r²SCAN predicts that K2RhC6Sb2 [P-3m1] has a lowest principal value of ρe-ph at 300 K from the r2SCAN functional of 16.54 μΩ·cm, a resistivity ratio of the least conductive to the most conductive direction at the r2SCAN level of 95.24, a phonon-limited resistivity at 77 K from the Ziman formula (r2SCAN) of 5.11 μΩ·cm, a phonon-limited (1/ρ)(dρ/dT) at T = 300 K from r2SCAN of 0.379 % per K, a Drude relaxation time at 300 K (r2SCAN) of 16.0 fs and an unscreened plasma frequency ωp from the r²SCAN functional of 3.52 eV.
r²SCAN gives Na2PdH2 [I4/mmm] a lowest principal value of ρe-ph at 300 K from the r2SCAN functional of 25.34 μΩ·cm, a resistivity ratio of the least conductive to the most conductive direction at the r2SCAN level of 13.28, a phonon-limited resistivity at 77 K from the Ziman formula (r2SCAN) of 4.54 μΩ·cm, a phonon-limited (1/ρ)(dρ/dT) at T = 300 K from r2SCAN of 0.499 % per K, a Drude relaxation time at 300 K of 47.0 fs and an unscreened plasma frequency ωp from the r²SCAN functional of 1.69 eV.
r²SCAN predicts that ThReB4 [Cmmm] has a lowest principal value of ρe-ph at 300 K from the r2SCAN functional of 16.31 μΩ·cm, a resistivity ratio of the least conductive to the most conductive direction at the r2SCAN level of 1.99, a phonon-limited resistivity at 77 K from the Ziman formula (r2SCAN) of 2.22 μΩ·cm, a phonon-limited (1/ρ)(dρ/dT) at T = 300 K from r2SCAN of 0.459 % per K, a Drude relaxation time at 300 K of 22.7 fs and an unscreened plasma frequency ωp from the r²SCAN functional of 3.07 eV.
r²SCAN gives CaNi2P2 [I4/mmm] a lowest principal value of ρe-ph at 300 K from the r2SCAN functional of 9.61 μΩ·cm, a resistivity ratio of the least conductive to the most conductive direction at the r2SCAN level of 1.91, a ρph(77 K) from Ziman's resistivity formula of 1.79 μΩ·cm, a phonon-limited (1/ρ)(dρ/dT) at T = 300 K from r2SCAN of 0.383 % per K, a Drude relaxation time at 300 K (r2SCAN) of 15.7 fs and an unscreened plasma frequency ωp from the r²SCAN functional of 4.70 eV.
r²SCAN predicts that antifluorite dirhodium phosphide has a lowest principal value of ρe-ph at 300 K from the r2SCAN functional of 3.93 μΩ·cm.
r²SCAN predicts that BaZnAl2Si [I4mm] has a lowest principal value of ρe-ph at 300 K from the r2SCAN functional of 27.52 μΩ·cm, a resistivity ratio of the least conductive to the most conductive direction at the r2SCAN level of 3.65, a phonon-limited resistivity at 77 K from the Ziman formula (r2SCAN) of 5.05 μΩ·cm, a phonon-limited (1/ρ)(dρ/dT) at T = 300 K from r2SCAN of 0.374 % per K, a Drude relaxation time at 300 K (r2SCAN) of 10.7 fs and an unscreened plasma frequency ωp from the r²SCAN functional of 3.55 eV.
r²SCAN predicts that SrF [P4/nmm] has a lowest principal value of ρe-ph at 300 K from the r2SCAN functional of 4.97 μΩ·cm, a resistivity ratio of the least conductive to the most conductive direction at the r2SCAN level of 72.00, a phonon-limited resistivity at 77 K from the Ziman formula (r2SCAN) of 1.24 μΩ·cm, a phonon-limited (1/ρ)(dρ/dT) at T = 300 K from r2SCAN of 0.361 % per K, a Drude relaxation time at 300 K (r2SCAN) of 64.2 fs and an unscreened plasma frequency ωp from the r²SCAN functional of 3.21 eV.
r²SCAN predicts that LiBi [P4/mmm] has a lowest principal value of ρe-ph at 300 K from the r2SCAN functional of 9.84 μΩ·cm, a resistivity ratio of the least conductive to the most conductive direction at the r2SCAN level of 2.64, a phonon-limited resistivity at 77 K from the Ziman formula (r2SCAN) of 2.76 μΩ·cm, a phonon-limited (1/ρ)(dρ/dT) at T = 300 K from r2SCAN of 0.34 % per K, a Drude relaxation time at 300 K (r2SCAN) of 5.2 fs and an unscreened plasma frequency ωp from the r²SCAN functional of 8.69 eV.
r²SCAN gives CaW2Al4 [I4/mmm] a lowest principal value of ρe-ph at 300 K from the r2SCAN functional of 16.90 μΩ·cm.
r²SCAN gives CaThB4C4 [P4/m] a lowest principal value of ρe-ph at 300 K from the r2SCAN functional of 38.73 μΩ·cm, a resistivity ratio of the least conductive to the most conductive direction at the r2SCAN level of 1.36, a phonon-limited resistivity at 77 K from the Ziman formula (r2SCAN) of 3.02 μΩ·cm, a phonon-limited (1/ρ)(dρ/dT) at T = 300 K from r2SCAN of 0.454 % per K, a Drude relaxation time at 300 K (r2SCAN) of 8.2 fs and an unscreened plasma frequency ωp from the r²SCAN functional of 3.75 eV.
r²SCAN gives AuCu3-type lanthanum tristannide a lowest principal value of ρe-ph at 300 K from the r2SCAN functional of 26.55 μΩ·cm, a resistivity ratio of the least conductive to the most conductive direction at the r2SCAN level of 1, a phonon-limited resistivity at 77 K from the Ziman formula (r2SCAN) of 6.01 μΩ·cm, a phonon-limited (1/ρ)(dρ/dT) at T = 300 K from r2SCAN of 0.34 % per K, a Drude relaxation time at 300 K (r2SCAN) of 3.5 fs and an unscreened plasma frequency ωp from the r²SCAN functional of 7.21 eV.
r²SCAN gives spinel copper cobalt sulfide a lowest principal value of ρe-ph at 300 K from the r2SCAN functional of 93.23 μΩ·cm.
r²SCAN predicts that strontium subnitride [P-3m1] has a lowest principal value of ρe-ph at 300 K from the r2SCAN functional of 5.24 μΩ·cm, a resistivity ratio of the least conductive to the most conductive direction at the r2SCAN level of 16.35, a phonon-limited resistivity at 77 K from the Ziman formula (r2SCAN) of 1.02 μΩ·cm, a phonon-limited (1/ρ)(dρ/dT) at T = 300 K from r2SCAN of 0.39 % per K, a Drude relaxation time at 300 K (r2SCAN) of 91.2 fs and an unscreened plasma frequency ωp from the r²SCAN functional of 2.65 eV.
r²SCAN predicts that Nb2TcOs [Fm-3m] has a lowest principal value of ρe-ph at 300 K from the r2SCAN functional of 28.56 μΩ·cm, a resistivity ratio of the least conductive to the most conductive direction at the r2SCAN level of 1, a phonon-limited resistivity at 77 K from the Ziman formula (r2SCAN) of 4.03 μΩ·cm, a phonon-limited (1/ρ)(dρ/dT) at T = 300 K from r2SCAN of 0.37 % per K, a Drude relaxation time at 300 K of 5.3 fs and an unscreened plasma frequency ωp from the r²SCAN functional of 5.68 eV.
r²SCAN predicts that C49 zirconium disilicide has a lowest principal value of ρe-ph at 300 K from the r2SCAN functional of 12.50 μΩ·cm, a resistivity ratio of the least conductive to the most conductive direction at the r2SCAN level of 2.79, a phonon-limited resistivity at 77 K from the Ziman formula (r2SCAN) of 1.39 μΩ·cm, a phonon-limited (1/ρ)(dρ/dT) at T = 300 K from r2SCAN of 0.411 % per K, a Drude relaxation time at 300 K (r2SCAN) of 20.5 fs and an unscreened plasma frequency ωp from the r²SCAN functional of 3.74 eV.
r²SCAN predicts that LiPd [P-6m2] has a lowest principal value of ρe-ph at 300 K from the r2SCAN functional of 2.24 μΩ·cm, a resistivity ratio of the least conductive to the most conductive direction at the r2SCAN level of 4.23, a ρph(77 K) from Ziman's resistivity formula of 0.47 μΩ·cm, a phonon-limited (1/ρ)(dρ/dT) at T = 300 K from r2SCAN of 0.37 % per K, a Drude relaxation time at 300 K (r2SCAN) of 41.5 fs and an unscreened plasma frequency ωp from the r²SCAN functional of 6.26 eV.
r²SCAN predicts that BaNiSi3 [I4mm] has a lowest principal value of ρe-ph at 300 K from the r2SCAN functional of 21.42 μΩ·cm, a resistivity ratio of the least conductive to the most conductive direction at the r2SCAN level of 2.41, a phonon-limited resistivity at 77 K from the Ziman formula (r2SCAN) of 3.27 μΩ·cm, a phonon-limited (1/ρ)(dρ/dT) at T = 300 K from r2SCAN of 0.382 % per K, a Drude relaxation time at 300 K (r2SCAN) of 8.8 fs and an unscreened plasma frequency ωp from the r²SCAN functional of 4.58 eV.
r²SCAN gives Mg3Sb [Pm-3m] a lowest principal value of ρe-ph at 300 K from the r2SCAN functional of 8.71 μΩ·cm, a resistivity ratio of the least conductive to the most conductive direction at the r2SCAN level of 1, a phonon-limited resistivity at 77 K from the Ziman formula (r2SCAN) of 1.53 μΩ·cm, a phonon-limited (1/ρ)(dρ/dT) at T = 300 K from r2SCAN of 0.357 % per K, a Drude relaxation time at 300 K of 12.7 fs and an unscreened plasma frequency ωp from the r²SCAN functional of 6.65 eV.
r²SCAN predicts that KRhAs [P4/nmm] has a lowest principal value of ρe-ph at 300 K from the r2SCAN functional of 27.72 μΩ·cm, a resistivity ratio of the least conductive to the most conductive direction at the r2SCAN level of 13.53, a phonon-limited resistivity at 77 K from the Ziman formula (r2SCAN) of 6.88 μΩ·cm, a phonon-limited (1/ρ)(dρ/dT) at T = 300 K from r2SCAN of 0.36 % per K, a Drude relaxation time at 300 K (r2SCAN) of 14.5 fs and an unscreened plasma frequency ωp from the r²SCAN functional of 2.90 eV.
r²SCAN predicts that YPd2In [Fm-3m] has a lowest principal value of ρe-ph at 300 K from the r2SCAN functional of 22.10 μΩ·cm, a resistivity ratio of the least conductive to the most conductive direction at the r2SCAN level of 1, a phonon-limited resistivity at 77 K from the Ziman formula (r2SCAN) of 4.99 μΩ·cm, a phonon-limited (1/ρ)(dρ/dT) at T = 300 K from r2SCAN of 0.34 % per K, a Drude relaxation time at 300 K (r2SCAN) of 6.3 fs and an unscreened plasma frequency ωp from the r²SCAN functional of 5.91 eV.
r²SCAN predicts that ThPb3 [Pm-3m] has a lowest principal value of ρe-ph at 300 K from the r2SCAN functional of 26.17 μΩ·cm, a resistivity ratio of the least conductive to the most conductive direction at the r2SCAN level of 1, a phonon-limited resistivity at 77 K from the Ziman formula (r2SCAN) of 6.16 μΩ·cm, a phonon-limited (1/ρ)(dρ/dT) at T = 300 K from r2SCAN of 0.34 % per K, a Drude relaxation time at 300 K (r2SCAN) of 4.3 fs and an unscreened plasma frequency ωp from the r²SCAN functional of 6.63 eV.
r²SCAN gives Ti2TcB4 [Imm2] a lowest principal value of ρe-ph at 300 K from the r2SCAN functional of 25.23 μΩ·cm, a resistivity ratio of the least conductive to the most conductive direction at the r2SCAN level of 1.31, a phonon-limited resistivity at 77 K from the Ziman formula (r2SCAN) of 2.98 μΩ·cm, a phonon-limited (1/ρ)(dρ/dT) at T = 300 K from r2SCAN of 0.428 % per K, a Drude relaxation time at 300 K of 10.6 fs and an unscreened plasma frequency ωp from the r²SCAN functional of 3.98 eV.
r²SCAN gives LaRhH3 [Pm-3m] a lowest principal value of ρe-ph at 300 K from the r2SCAN functional of 18.05 μΩ·cm, a resistivity ratio of the least conductive to the most conductive direction at the r2SCAN level of 1, a phonon-limited resistivity at 77 K from the Ziman formula (r2SCAN) of 3.13 μΩ·cm, a phonon-limited (1/ρ)(dρ/dT) at T = 300 K of 0.447 % per K, a Drude relaxation time at 300 K (r2SCAN) of 8.2 fs and an unscreened plasma frequency ωp from the r²SCAN functional of 5.74 eV.
r²SCAN gives ScMgAu3 [I4mm] a lowest principal value of ρe-ph at 300 K from the r2SCAN functional of 11.38 μΩ·cm, a resistivity ratio of the least conductive to the most conductive direction at the r2SCAN level of 3.95, a phonon-limited resistivity at 77 K from the Ziman formula (r2SCAN) of 3.02 μΩ·cm, a phonon-limited (1/ρ)(dρ/dT) at T = 300 K from r2SCAN of 0.35 % per K, a Drude relaxation time at 300 K (r2SCAN) of 12.5 fs and an unscreened plasma frequency ωp from the r²SCAN functional of 5.09 eV.